Calculations on the Nb3Pt(100) (Pm-3n)/MgGeP2(001) (I-42d) interface with r2SCAN+rVV10 with HSE06 band edges (remark: this method failed a lab check: a barrier's change between two metals on one substrate) yield an electron barrier of 0.698 eV and a hole barrier of 1.39 eV.
With r2SCAN+rVV10 with HSE06 band edges, we obtain for a SrTe(100) (Fm-3m)/SnO2(110) (P4_2/mnm) heterostructure, coincidence cell 2 a valence offset (film less substrate) of 3.05 eV and a conduction offset (film less substrate) of 2.39 eV.
Calculations on a film of YNi2(110) (Fd-3m) on Cu2O(110) (Pn-3m) with r2SCAN+rVV10 yield a shortest distance across of 2.04 Å.
Calculations on TaNb (Cmmm) with r2SCAN+rVV10 yield a work of adhesion to MgO(001) by r2SCAN+rVV10 of 1.01 J/m², an energy of the interface with MgO(001) by r2SCAN+rVV10 of 3.17 J/m² and a wetting ratio with MgO(001) by r2SCAN+rVV10 of 0.17.
Calculations on a ZnSe(110) (F-43m)/SrMoO4(001) (I4_1/a) heterostructure, coincidence cell 2 with r2SCAN+rVV10 with HSE06 band edges yield a valence offset (film less substrate) of 2.84 eV and a conduction offset (film less substrate) of 0.000855 eV.
With r2SCAN+rVV10 with HSE06 band edges, we obtain for an AlTaO4(001) (Pbcn)/BaGeO3(001) (P2_12_12_1) heterostructure a valence offset (film less substrate) of 0.889 eV and a conduction offset (film less substrate) of 0.367 eV.
Calculations on the CoGe(100) (C2/m)/GaSe(0001) (P6_3/mmc) interface with r2SCAN+rVV10 with HSE06 band edges (remark: this method failed a lab check: a barrier's change between two metals on one substrate) yield an electron barrier of 0.661 eV and a hole barrier of 1.13 eV.
With r2SCAN+rVV10 with HSE06 band edges, we obtain for a ZnS(110) (F-43m)/BiAlO3(11-20) (R3c) heterostructure a valence offset (film less substrate) of 1.40 eV and a conduction offset (film less substrate) of 1.12 eV.